With r2SCAN+rVV10, we obtain for adsorbed XeF$_2$ on clean RuAl(110) (coverage 1.00 per nm², reacted: split into Xe (on Ru), F (on Al) and F (on Al and Ru), 2 Xe-F bonds opened) a min. d(Xe–Ru), adsorbate Xe to surface Ru of 2.93 Å, a min. d(F–Ru), adsorbate F to surface Ru of 2.42 Å and a min. d(F–Al), adsorbate F to surface Al of 1.76 Å.